## rhombohedral CaAl2O(BO3)2 in R-3c
r²SCAN results
me* (DOS): 0.55 m₀
Nc at 300 K: 1e+19 cm⁻³
CB1–CB2 separation: 0.56 eV
hole effective mass: 13 m₀
DOS effective mass m*_DOS (holes): 16 m₀
valence band effective density of states Nv at 300 K: 1.6e+21 cm⁻³